Computed values

According to PW91, Mn2SbBi (P-6m2, hexagonal) has a magnetic moment per atom of 1.70 Bohr magnetons per atom.